Calculated properties

Q: What does HSE06 give for Si on Y's site next to a vacancy of O in cubic Y2O3 (space group Ia-3) (in its lowest form at each charge) (remark: not checked against measurements)?
A: The lowest (most negative or least positive) strain derivative of the formation energy among defect orientations, (001) biaxial tension, charge state +3, Fermi level at the valence band maximum is 66 meV/%, the upper bound over defect orientations of the formation energy change per unit tensile biaxial strain in the (001) plane, charge +3, Fermi level at VBM is 94 meV/%, the rate of change of the formation energy with uniaxial-stress tensile strain along [110], q = +3, Fermi energy at the valence band edge, lowest value over orientations is -25 meV/% and the maximum strain derivative of the defect formation energy over orientations, uniaxial tension along [110], charge state +3, Fermi level at the VBM is 100 meV/%.

Task: estimate the r²SCAN+rVV10//rev-vdW-DF2 result for an adlayer of atomic N on Mo/N-terminated β-Mo2N(001) (1.08 nm² of surface per periodic cell) (remark: not checked against measurements; the surface itself rearranges; a forced packing, past saturation).
Answer: E_form per adsorbate (mean, 17.6 nm⁻², N₂(g) reference) -0.24 eV

Q: What does harmonic transition-state theory on r²SCAN+rVV10//rev-vdW-DF2 give for CHCHCHCHCH* → CHCHCHCHC* + H* on Ir(111) (remark: the same calculation in rev-vdW-DF2 missed its lab check on barriers)?
A: The log₁₀ of the forward rate constant k_f (s⁻¹) at 200 °C is 11.6, the log₁₀ of the forward rate constant k_f (s⁻¹) at 300 °C is 11.9, the log₁₀ of the forward rate constant k_f (s⁻¹) at 400 °C is 12.1 and the lg(k_rev/s⁻¹) at 300 °C, site-normalised, unit coverages is 7.4.

Task: estimate the rev-vdW-DF2 result for the Zr_Mo-V_Se defect pair in a free-standing 2H-MoSe₂ monolayer (remark: such values missed their lab check).
Answer: (-1/-2) defect level above the top of the valence band 1.29 eV, (-1/-2) defect level below the bottom of the conduction band 0.20 eV and Fermi-level position of the -1/-2 charge-state transition, with the vacuum level as zero -4.24 eV

Q: What does r²SCAN ΔSCF on r²SCAN+rVV10 geometries give for a C atom (in C12H31AlN3; bonded to 2 H, N and C; C-N 1.51 Å, C-C 1.51 Å; one of 2 alike) of reacted Al(NEt2)3 (turned into C12H31AlN3 (with H from the slab, on O)) on α-cristobalite SiO2(101) with 4.9 single silanols per nm² (coverage 0.61 per nm²) (remark: its lab check passed, but had no case like this; other products may be lower)?
A: The C 1s core ionization energy (relative to the vacuum level of the surface with no adsorbate, calibrated using one experimental peak) is 291.63 eV.

Q: What does DD-r²SCAN give for a magnesium-for-hafnium substitution complexed with an oxygen vacancy defect (Mg_Hf–Vac_O) in o-HfO₂ (space group #29) (most stable configuration of each charge state) (remark: not checked against measurements)?
A: The lowest eigenvalue of the elastic dipole tensor in charge state 0 (positive for lattice expansion) is -6.4 eV, the intermediate eigenvalue of the elastic dipole tensor in charge state 0 (positive for lattice expansion) is 2.0 eV and the largest eigenvalue of the defect force-dipole tensor at charge 0 (positive when the defect expands the lattice) is 4.9 eV.

Q: What does scalar-relativistic r²SCAN give for an isolated neutral Li–Tl atom pair (pair energy minus the sum of the isolated-atom energies, lowest state found) (remark: not checked against measurements)?
A: The potential energy of interaction with the atoms 0.125 Å apart is 9963.4 eV, the potential energy of interaction with the atoms 0.15 Å apart is 7068.9 eV, the potential energy of interaction with the atoms 0.2 Å apart is 3926.3 eV, the potential energy of interaction with the atoms 0.25 Å apart is 2427.2 eV, the potential energy of interaction with the atoms 0.3 Å apart is 1608.3 eV and the potential energy of interaction with the atoms 0.35 Å apart is 1106.4 eV.

Task: estimate the r2SCAN result for a freestanding 3.99-nm-thick (111)-oriented thin film of cubic CoSi₂ (space group #225) (atomic layers: 39, termination: Si on Co (both surfaces), as-cut outer layer spacing: 0.77 Å).
Answer: geometry-optimised interlayer separation (layers 1 and 2 from the top) 0.650 angstrom, geometry-optimised interlayer separation (layers 2 and 3 from the top) 0.770 angstrom and geometry-optimised interlayer separation (layers 3 and 4 from the top) 1.517 angstrom